First-principles data

We ran HSE06 on Cu₂CoCl₄ [No. 121] and found that its density is 3.419 g/cm³, its mean distance to the nearest neighbour is 2.303 Å, its lattice constant a is 5.498 Å, its lattice constant c is 10.53 Å and its mean distance from the Co site to its 4 nearest neighbours is 2.284 Å. We ran PBEsol on Co₃Pd₂Fe₃ [No. 156] and found that its density is 9.665 g/cm³, its mean distance to the nearest neighbour is 2.493 Å, its lattice constant a is 2.587 Å, its lattice constant c is 16.52 Å and its mean distance from the Fe site to its 12 nearest neighbours is 2.556 Å. We ran HSE06 on SnF₂ [No. 129] and found that its density is 5.748 g/cm³, its mean distance to the nearest neighbour is 2.515 Å, its lattice constant a is 3.703 Å, its lattice constant c is 6.602 Å and its mean distance from the Sn site to its 9 nearest neighbours is 2.590 Å. Experimentally, SnF2 (C2/c) has a density of 4.85 g/cm³ (293 K). We ran HSE06 on PbSnZnSe3 [P21/m] and found that its density is 5.964 g/cm³, its mean distance to the nearest neighbour is 2.641 Å, its lattice constant a is 9.081 Å, its lattice constant b is 4.124 Å, its lattice constant c is 9.376 Å and its β of the conventional cell is 95.00 °. When CrMoSi3C5 [R3m] is calculated with PBEsol, the density is 4.429 g/cm³, the mean distance to the nearest neighbour is 1.904 Å, the lattice constant a is 3.096 Å, the lattice constant c is 39.60 Å and the mean distance from the Cr site to its 4 nearest neighbours is 1.932 Å. When ReTe₂ [No. 164] is calculated with rev-vdW-DF2, the density is 9.654 g/cm³, the mean distance to the nearest neighbour is 2.712 Å, the lattice constant a is 3.769 Å, the lattice constant c is 6.171 Å and the shortest distance from Re to another atom is 2.712 Å. Measurements on ReTe2 (orthorhombic, Pbca) find a density of 9.712 g/cm³ (calculated from lattice constants). We ran r²SCAN+D3(BJ) on W₂VSe₄Te₂ [No. 156] and found that its density is 8.055 g/cm³, its mean distance to the nearest neighbour is 2.583 Å, its lattice constant a is 3.378 Å, its lattice constant c is 20.65 Å and its mean distance from the V site to its 6 nearest neighbours is 2.655 Å. When Mg₂Pd₂Ga₃ [No. 12] is calculated with r2SCAN, the density is 6.586 g/cm³, the mean distance to the nearest neighbour is 2.575 Å, the lattice constant a is 9.292 Å, the lattice constant b is 4.096 Å, the lattice constant c is 6.676 Å and the β of the conventional cell is 110.9 °. We ran r2SCAN on Mn2Cd5Ga [Pbam] and found that its density is 8.130 g/cm³, its mean distance to the nearest neighbour is 2.886 Å, its lattice constant a is 6.020 Å, its lattice constant b is 12.08 Å, its lattice constant c is 4.166 Å and its mean distance from the Cd site to its 12 nearest neighbours is 3.002 Å. When ZrW2TaSi4 [C2/m] is calculated with PBEsol, the density is 10.05 g/cm³, the mean distance to the nearest neighbour is 2.529 Å, the lattice constant a is 8.313 Å, the lattice constant b is 4.376 Å, the lattice constant c is 6.914 Å and the β of the conventional cell is 98.74 °. When PbHg₂Se₂Te [No. 71] is calculated with r2SCAN, the density is 8.971 g/cm³, the mean distance to the nearest neighbour is 2.858 Å, the lattice constant a is 4.149 Å, the lattice constant b is 6.427 Å, the lattice constant c is 12.41 Å and the mean distance from the Hg site to its 6 nearest neighbours is 2.999 Å. We ran PBEsol on Eu₆FeCoC₈ [No. 2] (remark: doubtful) and found that its density is 7.552 g/cm³, its mean distance to the nearest neighbour is 1.859 Å, its lattice constant a is 5.482 Å, its lattice constant b is 5.484 Å, its lattice constant c is 8.498 Å and its mean distance from the Eu site to its first shell of neighbours is 2.939 Å. When Ca₂LuPd₇P₃ [No. 119] is calculated with PBEsol, the density is 8.213 g/cm³, the mean distance to the nearest neighbour is 2.527 Å, the lattice constant a is 4.070 Å, the lattice constant c is 26.68 Å and the mean distance from the Pd site to its first shell of neighbours is 2.595 Å. When LaAgIn₂Al [No. 119] is calculated with r2SCAN, the density is 6.910 g/cm³, the mean distance to the nearest neighbour is 2.901 Å, the lattice constant a is 4.520 Å, the lattice constant c is 11.84 Å and the mean distance from the In site to its 5 nearest neighbours is 2.758 Å. We ran r2SCAN on Ti₄FeCo₃ [No. 123] (remark: doubtful) and found that its density is 6.611 g/cm³, its mean distance to the nearest neighbour is 2.574 Å, its lattice constant a is 2.985 Å, its lattice constant c is 11.96 Å and its mean distance from the Co site to its 12 nearest neighbours is 2.722 Å. When In₅SbS₄Te₅ [No. 156] is calculated with r²SCAN+D3(BJ), the density is 5.930 g/cm³, the mean distance to the nearest neighbour is 2.786 Å, the lattice constant a is 4.042 Å, the lattice constant c is 28.94 Å and the mean distance from the In site to its first shell of neighbours is 2.770 Å.